First-principles data

La-doped wurtzite Al0.75Sc0.25N with La on 8.33% of cation sites, ε = +1% (biaxial), (0001) film, Al32Sc12La4N48 SQS supercell, collective wurtzite-to-wurtzite inversion via the layered-hexagonal geometry | HSE06 on r2SCAN+rVV10 geometries | computed bandgap (at the transition state) 2.51 eV
F-43m InAs host with sulfur incorporated at 1.56% of the arsenic lattice positions (2.8×10²⁰ cm⁻³), periodically arranged neutral dopants, cell fixed to the undoped r2SCAN+rVV10 one | r²SCAN (remark: the same calculation in HSE06 missed its lab check) | relative change in optical effective mass due to spin-orbit coupling for the undoped host with rigid bands at the same electron density 0.0 %
decomposition of surface-bound COOH to surface-bound CO and OH on silicon-terminated Mo3Si(110) | harmonic transition-state theory on r2SCAN+rVV10//rev-vdW-DF2 (remark: the same calculation in rev-vdW-DF2 missed its lab check on barriers; the saddle is mainly another motion than the bond's breaking) | decadic logarithm of the forward rate coefficient in s⁻¹ at 200 °C 6.1 | decadic logarithm of the forward rate coefficient in s⁻¹ at 300 °C 7.4 | decadic logarithm of the forward rate coefficient in s⁻¹ at 400 °C 8.3 | log10 of the site-normalized backward rate constant in s⁻¹ at unit coverages, 300 °C -4.5
decomposition of surface-bound WHO2Cl to surface-bound WO2Cl and hydrogen adatom on W(110) | rev-vdW-DF2 (remark: this method puts whole depositions too far uphill) | reaction energy with each species adsorbed separately -0.45 eV
reaction Ni(tmeda)Cl* → NiCl* + tmeda* on Ni/Si-terminated NiSi(111), tmeda: tetramethylethylenediamine | RPBE//rev-vdW-DF2 | forward barrier E_a,fwd, referenced to the adsorbed reactant 0.26 eV
Al3Li (Pm-3m, no. 221), Al on Li's site paired with one Li vacancy | GGA-PBEsol (remark: the same calculation in r2SCAN missed its lab check on diffusion in compounds) | effective defect formation energy in the stoichiometric compound at 300 °C 0.90 eV
otherwise H-terminated Si(001)-(2×1), reaction SiH2Cl2(g) → SiH2Cl* + Cl* (dissociative adsorption; SiH2Cl goes to the Sn atom and Cl to the Si atom) at the two atoms of one dimer (bare Si and bare Sn), surface cell area 2.36 nm² | transition-state theory on rev-vdW-DF2//r2SCAN+rVV10 (remark: r2SCAN+rVV10 missed its lab check on barriers; a barrierless path may exist) | decadic logarithm of the rate per available site in 1/s, from the gas phase over the barrier, at 1 Torr and 400 °C 0.5 | decadic logarithm of the rate per available site in 1/s, from the gas phase over the barrier, at 1 Torr and 600 °C 0.8 | decadic logarithm of the rate per available site in 1/s, from the gas phase over the barrier, at 1 Torr and 800 °C 1.0 | decadic logarithm of the rate per available site in 1/s, from the gas phase over the barrier, at 1 Torr and 1000 °C 1.2 | log10 of the surface reaction rate constant in s⁻¹, starting from the adsorbed state, at 400 °C 8.7 | log10 of the surface reaction rate constant in s⁻¹, starting from the adsorbed state, at 600 °C 9.4
MoSi2 (I4/mmm), C11b structure, in shear on (013) along [100], other stresses relaxed | r²SCAN | true shear stress τ at γ = 20% 30.4 GPa | true shear stress τ at γ = 21% 30.2 GPa | true shear stress τ at γ = 21.9% 29.8 GPa | true shear stress τ at γ = 22.8% 28.6 GPa | true shear stress τ at γ = 24.5% 23.4 GPa
Ga-doped monoclinic Hf0.5Zr0.5O2 (P21/c) with Ga on 6.25% of cation sites and charge-compensating vacancies on 1.56% of O sites, epitaxially strained to the (001) plane of the polar phase at -3% biaxial strain, in its own lowest-energy orientation, single Hf15Zr15Ga2O63 SQS | r2SCAN+rVV10 | ⟨Z*⟩ of Ga 3.49 e | ⟨Z*⟩ of Hf 5.15 e | ⟨Z*⟩ of Zr 5.25 e | ⟨Z*⟩ of O -2.59 e
a-InGaZnO4 (6.9 OH/nm²), Ga atom (bonded to 3 C, and to O of the surface) of intact adsorbed GaMe3, 0.86 nm⁻² coverage | r2SCAN ΔSCF on r2SCAN+rVV10 geometries (remark: not checked against measurements; one small patch, and a learned potential made the glass; the surface is metastable, as it has a lower form; at best metastable, as a reacted form is lower) | shift in gallium 2p3/2 core-electron binding energy (ΔCEBE) from Ga bonded to 3 C in the free Ga(CH₃)₃ molecule -2.09 eV | initial-state part of the Ga 2p3/2 shift (relative to Ga bonded to 3 C in gaseous GaMe3) -1.07 eV | final-state (screening) part of the Ga 2p3/2 shift (relative to Ga bonded to 3 C in gaseous GaMe3) -1.02 eV
gas-phase dissociation HfEt(NMe2) → HfEt + NMe2 | PBE0-D3(BJ)//ωB97X-D3(BJ) (remark: not checked against measurements; the spin-orbit correction may lower a closed shell slightly too much) | bond strength (BDE, 0 K) 3.90 eV
clean α-Al2O3(0001), surface O atom (bonded to 3 Al, and to Al of the adsorbate; 0.1 Å below the adsorbate-free surface's top heavy atom; one of 3 alike) beside intact adsorbed AlMe2Cl, 0.73 nm⁻² coverage | HSE06 ΔSCF on r2SCAN+rVV10 geometries (remark: its lab check passed, but had no case like this) | O 1s XPS binding energy referred to the vacuum level of the surface before adsorption and calibrated to a single measured peak 536.21 eV | O 1s core-level shift with respect to the substrate line 0.97 eV